Si(100)-(2×1) passivated with one Cl per dimer atom, in which 1.7 Cl/nm² have been swapped for F, removal of one surface atom as SiF2(g), 1.18 nm² slab cell
functional: HSE06//r²SCAN+rVV10
remark: not checked against measurements; an upper bound
minimum removal energy over the sites sampled, any ligands coming from the surface: 4.87 eV